First-principles data

| formula | symmetry | case | method | remark | result |
|---|---|---|---|---|---|
| CdHg3O4 | Pm | -1% biaxial strain in the (010) plane | r²SCAN+D3(BJ) | - | unit cell dimension a 3.441 Å; b-axis lattice constant 5.309 Å; lattice constant c 6.772 Å; mass density 10.63 g/cc; mean nearest-neighbor separation 2.045 Å; shortest O–neighbor distance in the first coordination shell 2.004 Å |
| Ca-Zn-La compound CaZn2La | Fm-3m, #225 | - | HISS | doubtful | mean Fermi velocity ⟨v_F⟩ 5.225 10⁵ m/s |
| CdCl2 (cadmium chloride) | R-3m, #166 | - | PET-OMAD-S+D3(BJ) (machine-learned potential) | - | cell volume per atom 23 Å3/atom |
| Au4Se4Br3Cl | P1, #1 | - | DFT (PBEsol) | doubtful | average high-frequency dielectric constant 10.21; directionally averaged long-wavelength refractive index 3.195 |
| MoAs | P4/nmm | - | DFT-LDA | - | calculated band gap E_g 0.0 eV |
| Pd-Ag compound PdAg3 | P63/mmc, #194 | - | PBEsol+SOC | - | calculated band gap E_g 0.0 eV |
| Y3GeTe2 | P-3m1, #164 | - | WC | - | cell volume per atom 27 Å3/atom |
| Gd3GaO6 (gadolinium gallium oxide) | R3, #146 | - | AM05+U+SOC | - | largest single-site spin moment (m_max) 6.826 μ_B; magnitude of the largest atomic orbital magnetic moment 0.009 μ_B |
| TaSnS3Se | P3m1, #156 | - | r²SCAN+D3(BJ) | - | heat of formation -0.7 eV atom⁻¹ |
| Sn3SSe5 | P3m1, #156 | - | optPBE-vdW | - | heat of formation -0.4 eV atom⁻¹ |
| CSi7 | R3m, #160 | - | BEEF-vdW | - | DOS near E_F (about ±0.2 eV) 0.040 states/eV per atom |
| Pt7Au | Fm-3m | - | PET-OMat-S (machine-learned potential) | - | cell volume per atom 16 Å3/atom |